DFT results

Crystal	Space group	Method	Result
CoNpGe<sub>2</sub>	Cmcm, No. 63	r2SCAN	unsigned on-site spin magnetic moment (Np, w/ SOC) 3.48 Bohr magnetons; unsigned on-site spin magnetic moment (Co, w/ SOC) 0.15 Bohr magnetons
Ba2Cu2PuS5	C2/m	r2SCAN	unsigned on-site spin magnetic moment (Pu, w/ SOC) 3.97 Bohr magnetons
NpNa<sub>2</sub>Se<sub>3</sub>	C2/m, No. 12	r2SCAN+rVV10	unsigned on-site spin magnetic moment (Np, w/ SOC) 2.87 Bohr magnetons
K2UTiSe4	P2/m	r2SCAN+rVV10	unsigned on-site spin magnetic moment (U, w/ SOC) 2.17 Bohr magnetons; unsigned on-site spin magnetic moment (Ti, w/ SOC) 1.27 Bohr magnetons; spin contribution to the total magnetic moment with SOC 3.90 μB per formula unit
PtMnSi	Pnma, No. 62	r2SCAN	unsigned on-site spin magnetic moment (Mn, w/ SOC) 3.69 Bohr magnetons; spin contribution to the total magnetic moment with SOC 3.53 μB per formula unit
Ba2Cm(BO3)2Cl	P21/m	r2SCAN	size of the spin moment μ<sub>S</sub> per curium atom with spin-orbit interaction included 6.21 Bohr magnetons
Ta<sub>2</sub>FeCaN<sub>4</sub>	Cmcm, No. 63	r2SCAN	unsigned on-site spin magnetic moment (Fe, w/ SOC) 1.85 Bohr magnetons
Np(OH)2Cl	P21/m	r2SCAN+U	unsigned on-site spin magnetic moment (Np, w/ SOC) 3.38 Bohr magnetons
PaScRb<sub>2</sub>Se<sub>4</sub>	P2/m, No. 10	r2SCAN+rVV10	unsigned on-site spin magnetic moment (Sc, w/ SOC) 0.22 Bohr magnetons; unsigned on-site spin magnetic moment (Pa, w/ SOC) 1.06 Bohr magnetons
Cm(IO3)3	P21/c	r2SCAN	size of the spin moment μ<sub>S</sub> per curium atom with spin-orbit interaction included 6.23 Bohr magnetons
CuBiCsF<sub>6</sub>	P1, No. 1	r2SCAN+U	unsigned on-site spin magnetic moment (Cu, w/ SOC) 0.79 Bohr magnetons; spin contribution to the total magnetic moment with SOC 1.00 μB per formula unit
CrNi2Pt	P4/mmm	r2SCAN	unsigned on-site spin magnetic moment (Cr, w/ SOC) 2.83 Bohr magnetons; unsigned on-site spin magnetic moment (Ni, w/ SOC) 0.33 Bohr magnetons; spin contribution to the total magnetic moment with SOC 2.27 μB per formula unit
Pu<sub>2</sub>PbTl<sub>3</sub>S<sub>6</sub>	C2/m, No. 12	r2SCAN+rVV10	unsigned on-site spin magnetic moment (Pu, w/ SOC) 4.20 Bohr magnetons; spin contribution to the total magnetic moment with SOC 8.69 μB per formula unit
Ba2PdUS5	Cmc21	r2SCAN+rVV10	unsigned on-site spin magnetic moment (U, w/ SOC) 1.33 Bohr magnetons; spin contribution to the total magnetic moment with SOC 1.09 μB per formula unit
PuCaRa<sub>2</sub>O<sub>6</sub>	C2/m, No. 12	r2SCAN+U	unsigned on-site spin magnetic moment (Pu, w/ SOC) 1.96 Bohr magnetons
NpLaLiO<sub>5</sub>	C2/c, No. 15	r2SCAN	unsigned on-site spin magnetic moment (Np, w/ SOC) 0.90 Bohr magnetons
Au<sub>4</sub>Am	I4/mmm, No. 139	r2SCAN	unsigned on-site spin magnetic moment (Am, w/ SOC) 6.16 Bohr magnetons
SnCuNa<sub>2</sub>Se<sub>4</sub>	I-4, No. 82	r2SCAN+rVV10	unsigned on-site spin magnetic moment (Cu, w/ SOC) 0.37 Bohr magnetons; spin contribution to the total magnetic moment with SOC 0.99 μB per formula unit
UNaRbBr<sub>6</sub>	P-31c, No. 163	r2SCAN+U	unsigned on-site spin magnetic moment (U, w/ SOC) 1.85 Bohr magnetons; spin contribution to the total magnetic moment with SOC 1.90 μB per formula unit
CeLiTe<sub>2</sub>	R-3m, No. 166	r2SCAN+rVV10	unsigned on-site spin magnetic moment (Ce, w/ SOC) 1.03 Bohr magnetons
Hf3Fe2Ga4	C2/m	r2SCAN	unsigned on-site spin magnetic moment (Fe, w/ SOC) 2.50 Bohr magnetons
UCs<sub>2</sub>Se<sub>3</sub>	Cmcm, No. 63	r2SCAN+rVV10	unsigned on-site spin magnetic moment (U, w/ SOC) 1.77 Bohr magnetons
RuAuF<sub>6</sub>	C2/m, No. 12	r2SCAN+rVV10	unsigned on-site spin magnetic moment (Ru, w/ SOC) 1.51 Bohr magnetons
CuAg<sub>2</sub>Te<sub>2</sub>S<sub>6</sub>	C2/m, No. 12	r2SCAN	unsigned on-site spin magnetic moment (Cu, w/ SOC) 0.23 Bohr magnetons